First-principles data

[PBE] MoNb2S8Sn, ultrathin sheet: E_vac − EF = 5.89 eV
[PBE+U] EuGdMgP2 (Cmc2_1, #36): formation enthalpy = -1.01 eV atom⁻¹
[r2SCAN] ordered NiSi0.25Ge0.75 (Pm, #6), +1% uniaxial strain along [010]: distance from germanium to the furthest atom in its first coordination sphere = 2.814 Å, mean transverse normal strain = -0.354 %
[PBE] InAlN2 (P3m1): K0 = 150 GPa